DFT results

* OH-terminated amorphous HfO2 (6.7 OH nm⁻²), S atom (bonded to H and C, and to Hf of the surface) of intact adsorbed BuSH, coverage 0.84 per nm²: r²SCAN ΔSCF on r²SCAN+rVV10 geometries (remark: not checked against measurements; one small patch, and a learned potential made the glass) core-level S 2p3/2 binding-energy shift (relative to S bonded to H and C in gaseous BuSH) -0.86 eV, initial-state part of the S 2p3/2 shift (relative to S bonded to H and C in gaseous BuSH) 0.67 eV, final-state (screening) part of the S 2p3/2 shift (relative to S bonded to H and C in gaseous BuSH) -1.53 eV
* Ru(0001) surface with a 1/4 ML p(2×2) oxygen adlayer in hcp hollow sites, S atom (bonded to H and C, and to Ru of the surface; donating an H bond to O) of intact adsorbed MeSH, coverage 0.99 per nm²: PBEsol ΔSCF on r²SCAN+rVV10 geometries (remark: not checked against measurements) core-level S 2p3/2 binding-energy shift (relative to S bonded to H and C in gaseous MeSH, after adding the adsorbate-free surface's work function) -0.79 eV